Calculated properties

GGA-PBEsol predicts that Mg8Bi (100) (I4/mmm, #139) (4.9 Å thick film) (remark: doubtful) has a N(E) within ~0.2 eV of EF of 0.647 states/eV per atom.
r²SCAN predicts that the (110) surface of Ti2WRu (P4/mmm) (8.7 Å film) has a N(E) within ~0.2 eV of EF of 1.176 states/eV per atom.
LDA predicts that Sc4InC2S (11-20) (P-6m2, #187) (6.7 Å thick film) has a N(E) within ~0.2 eV of EF of 0.324 states/eV per atom.
r²SCAN gives Nb2CrFe3 (10-10) (P63/mmc, #194) (4.2 Å thick film) (remark: doubtful) a N(E) within ~0.2 eV of EF of 0.904 states/eV per atom, a degree of spin polarisation around EF of -57.75 % and a maximum spin magnetic moment on a single atom of 2.896 μ_B.
TM gives a two-dimensional (2D) nanosheet of TiMoSeTe3 (C2/m, #12) (1 monolayer) a N(E) within ~0.2 eV of EF of 0.638 states/eV per atom.
r2SCAN+rVV10 predicts that Fe3Co3Ni (110) (I4mm, #107) (3.5 Å thick film) has a N(E) within ~0.2 eV of EF of 0.923 states/eV per atom, a degree of spin polarisation around EF of -67.67 % and a maximum spin magnetic moment on a single atom of 3.187 μ_B.
GGA-PBEsol predicts that ScMoO2 (10-10) (R-3m, #166) (8.7 Å thick film) (remark: doubtful: the cells may differ in a second way, such as a distortion that only some of them made, so their differences needn't come from the stated change) has a N(E) within ~0.2 eV of EF of 0.444 states/eV per atom.
r²SCAN predicts that NbW2 (10-10) (P-3m1, #164) (11.7 Å thick film) has a N(E) within ~0.2 eV of EF of 0.591 states/eV per atom.
r²SCAN gives Fe2CoPt2Ni (110) (P4mm, #99) (3.7 Å thick film) a N(E) within ~0.2 eV of EF of 0.787 states/eV per atom, a degree of spin polarisation around EF of -56.16 % and a maximum spin magnetic moment on a single atom of 3.408 μ_B.
rMS-RPBEl predicts that the (100) surface of Fe2P (Pnma) (11.0 Å film) has a N(E) within ~0.2 eV of EF of 0.618 states/eV per atom, a degree of spin polarisation around EF of -19.20 % and a maximum spin magnetic moment on a single atom of 2.597 μ_B.
AM05 predicts that PdAu4Ag4 (I4/mmm, #139) has a N(E) within ~0.2 eV of EF of 0.253 states/eV per atom.
r²SCAN gives Pt8Te (001) (I4/mmm, #139) (5.9 Å thick film) a N(E) within ~0.2 eV of EF of 0.983 states/eV per atom.
r²SCAN predicts that MgNiSi (100) (P4/nmm, #129) (9.6 Å thick film) has a N(E) within ~0.2 eV of EF of 0.554 states/eV per atom.
PBEsol+SOC predicts that the (100) surface of UNi2P2 (I4/mmm) (3.7 Å film) has a N(E) within ~0.2 eV of EF of 1.731 states/eV per atom, a maximum spin magnetic moment on a single atom of 1.879 μ_B and a maximum absolute local orbital moment of 2.145 μ_B.
LDA gives Zn3Al (11-20) (R-3m, #166) (5.6 Å thick film) a N(E) within ~0.2 eV of EF of 0.339 states/eV per atom.
LDA gives Ir3Pt (110) (P4/mmm, #123) (9.6 Å thick film) a N(E) within ~0.2 eV of EF of 1.282 states/eV per atom.
r²SCAN predicts that Hf4RhPd (Cmmm, #65) has a N(E) within ~0.2 eV of EF of 0.588 states/eV per atom.
HSE06+D3(BJ) gives a two-dimensional (2D) nanosheet of Hf2VTe6 (C2/m, #12) (1 monolayer) a N(E) within ~0.2 eV of EF of 0.161 states/eV per atom, a degree of spin polarisation around EF of 18.92 % and a maximum spin magnetic moment on a single atom of 2.001 μ_B.
r2SCAN+SOC predicts that Pd6Au5Ag (001) (P2/m, #10) (20.6 Å thick film) has a N(E) within ~0.2 eV of EF of 0.613 states/eV per atom.
r²SCAN gives the (101) surface of Ti3Sb (I4/mcm) (11.6 Å film) a N(E) within ~0.2 eV of EF of 0.951 states/eV per atom.
PBEsol+SOC gives a two-dimensional (2D) nanosheet of HfZrVS6 (R3, #146) (2 layers thick) a N(E) within ~0.2 eV of EF of 0.528 states/eV per atom, a maximum spin magnetic moment on a single atom of 1.040 μ_B and a maximum absolute local orbital moment of 0.020 μ_B.
rMS-RPBEl predicts that Sr2Pd2In3 (001) (C2/m, #12) (20.9 Å thick film) has a N(E) within ~0.2 eV of EF of 0.502 states/eV per atom.
GGA-PBEsol gives L10 FeNi (110) (P4/mmm, #123) (3.5 Å thick film) a N(E) within ~0.2 eV of EF of 0.995 states/eV per atom, a degree of spin polarisation around EF of -64.94 % and a maximum spin magnetic moment on a single atom of 2.835 μ_B.
HISS predicts that NbNiSi2 (P4/nmm) has a N(E) within ~0.2 eV of EF of 0.244 states/eV per atom, a degree of spin polarisation around EF of -14.69 % and a maximum spin magnetic moment on a single atom of 0.571 μ_B.